Simulation summary

lithium aluminum tin antimonide (LiAlSn₂Sb₄) in No. 82 was studied in r2SCAN+rVV10 with independent particles and HSE06's gap, where absorption reaches 1 per μm (remark: by direct transitions alone, 0.23 eV above the indirect gap), where its absorption onset (α = 1 μm⁻¹) equals 1.02 eV.

Within Boltzmann equation in r2SCAN, with Be's mass set to 65.4, potassium beryllium antimonide (KBeSb) in No. 187 (temperature: 300, grain: 50, mass of: Be, mass: 65.4) is found to have a κl,avg (300 K, BTE, r2SCAN, mass of one element modified) of 6.79 W/mK, a phonon thermal conductivity κph in the highest-κ direction at 300 K, from the Boltzmann equation with r2SCAN and a modified mass for one element of 9.41 W/mK, a r2SCAN BTE phonon thermal conductivity κph in the direction of poorest heat conduction at 300 K, with one element assigned a different mass of 1.55 W/mK, a κL,max/κL,min at 300 K (r²SCAN, BTE, mass of one element modified) of 6.06, a κ_lat (avg., isotopically pure, 300 K, r2SCAN-BTE, mass of one element modified) of 6.84 W/mK and a mean relative phonon linewidth at 300 K (BTE, r2SCAN, one element's mass changed) of 1.4 %.

the Li-Pd-Pt compound Li₂PdPt in No. 187 was studied in optB86b-vdW, where its heat of formation equals -0.5 eV atom⁻¹.

AgHg₄Te₄I in No. 8 was studied in HSE06+D3, where its volume equals 33 Å³/atom.

AgS2 in Pa-3 was studied in linear response in PBEsol, where its EPC constant λ equals 0.63.

manganese monoselenide in No. 194 was studied in HSE, where its calculated bandgap energy equals 2.1 eV. In the lab, MnSe (NaCl type, Fm-3m) shows a band gap of 2.5 eV.

Within isotropic Eliashberg theory in PBEsol, lanthanum palladium silicide (LaPdSi₃) in No. 107 is found to have an isotropic Eliashberg Tc of 0.3 K. In the lab, it shows a superconducting temperature of 2.6 K (BaNiSn3 type).

Within GGA-PBEsol, Sn₂Sb₁₂P₇ in No. 147 (wavelength: 633, thickness: 10) is found to have a smallest eigenvalue of the plasma frequency tensor of 4.07 eV, a middle principal plasma frequency normalised by the highest of 1, a reflectance R at λ = 633 nm of 78 %, a plasmonic figure of merit −ε′/ε″ at 633 nm of 0.94, a CIELAB lightness of 90 and a CIELAB red–green component of 0.00.

Within HSE, Sr3SnSeS3 in R3m is found to have a volume of 28 Å³/atom.

Within HSE, Si₃P₂ in No. 12 is found to have a calculated minimum direct energy gap of 0.57 eV.

Within phonons alone in PBEsol, at 300 K, MgTi₄C₂S in No. 187 is found to have a 300 K mean free path of conduction electrons of 10.5 nm.

Within r²SCAN, the Ti-Tc compound TiTc₂ in No. 139 is found to have a heat of formation of -0.4 eV atom⁻¹.